When SiHMe3 adsorbed on bare monoclinic HfO2(-111) (adsorbed as the whole molecule, 0.76 per square nanometre) is calculated with r2SCAN+rVV10, the surface distortion energy is 0.14 eV, the adsorbate preparation energy is 0.09 eV, the interaction energy (E_int) of the distorted fragments, adsorbate and surface is -1.15 eV and the E_c^nl contribution to E_ads is -0.42 eV.
We ran r2SCAN+rVV10 on Si2Cl6(ads) on a-Al2O3, OH site density 7.2 /nm² (adsorbed as the whole molecule, 0.90 per square nanometre) (remark: one small patch, and a learned potential made the glass; the surface is metastable, as it has a lower form; a bond of the surface opens) and found that its surface distortion energy is 0.60 eV, its adsorbate preparation energy is 2.36 eV, its interaction energy (E_int) of the distorted fragments, adsorbate and surface is -4.31 eV and its E_c^nl contribution to E_ads is -0.61 eV.
When HF adsorbed on α-quartz SiO2(0001) with 9.7 F per nm² (coverage 0.70 per nm², intact) is calculated with r2SCAN+rVV10, the surface distortion energy is 0.04 eV, the adsorbate preparation energy is 0.00 eV, the interaction energy (E_int) of the distorted fragments, adsorbate and surface is -0.35 eV, the E_c^nl contribution to E_ads is -0.07 eV, the change in zero-point energy upon adsorption is 0.06 eV and the maximum harmonic frequency of the adsorbate is 3940 1/cm.
We ran r2SCAN+rVV10 on ZnEt2 adsorbed on β-Si3N4(0001) with 6.0 NH2 and 6.0 NH per nm² (coverage 0.67 per nm², intact) and found that its surface distortion energy is 0.26 eV, its adsorbate preparation energy is 0.25 eV, its interaction energy (E_int) of the distorted fragments, adsorbate and surface is -1.26 eV and its E_c^nl contribution to E_ads is -0.37 eV.
When HBr adsorbed on Si(111), with one Cl on each top Si atom (coverage 0.87 per nm², intact) is calculated with r2SCAN+rVV10, the surface distortion energy is 0.00 eV, the adsorbate preparation energy is 0.00 eV, the interaction energy (E_int) of the distorted fragments, adsorbate and surface is -0.16 eV, the E_c^nl contribution to E_ads is -0.09 eV, the change in zero-point energy upon adsorption is 0.02 eV and the maximum harmonic frequency of the adsorbate is 2598 1/cm.
We ran r2SCAN+rVV10 on Cl2/O-terminated TiN(111), O filling the next N layer, one in three O bearing H (adsorbed as the whole molecule, 1.08 per square nanometre) (remark: an idealized termination; at best metastable, as a reacted form is lower in r2SCAN+rVV10) and found that its surface distortion energy is 0.02 eV, its adsorbate preparation energy is 0.06 eV, its interaction energy (E_int) of the distorted fragments, adsorbate and surface is -0.57 eV, its E_c^nl contribution to E_ads is -0.15 eV, its change in zero-point energy upon adsorption is 0.01 eV and its maximum harmonic frequency of the adsorbate is 392 1/cm.
We ran r2SCAN+rVV10 on SiMe3F adsorbed on bare Ir(111) (adsorbed as the whole molecule, 0.98 per square nanometre) and found that its surface distortion energy is 0.00 eV, its adsorbate preparation energy is 0.02 eV, its interaction energy (E_int) of the distorted fragments, adsorbate and surface is -0.59 eV and its E_c^nl contribution to E_ads is -0.41 eV.